Calculated properties

We ran r²SCAN+rVV10 on YHTe (P6̄m2) and found that its enthalpy of formation is -1.37 eV atom⁻¹. We ran r2SCAN meta-GGA on CsMnVSe₄ (I4̄) and found that its maximum local magnetic moment is 4.09 μ_B, its saturation magnetic polarisation Js is 0.00 T and its energy of the lowest non-ferromagnetic order relative to the ferromagnetic state is -6.1 meV per magnetic atom. When MnZnSb (P2₁/m) is calculated with r2SCAN meta-GGA, the volumetric mass density is 7.07 g cm⁻³ and the DOS(EF) is 0.35 per eV per atom. Experimentally, MnZnSb (ZrSiSe type, P4/nmm) has a density of 7.11 g/cm³ (refined occupancies Mn 0.889, Zn 0.942, X-ray diffraction). We ran r²SCAN linear response, Monte Carlo on KPdF₃ (Pm3̄m) and found that its Néel temperature from linear-response theory is 818 K.